formula, symmetry, case, theory, remark, DOS near EF (about ±0.2 eV) [states/eV per atom]
tetragonal Nb4W5 (100) surface, I4/mmm, t_film = 9.6 Å, GGA-PBEsol, doubtful, 0.999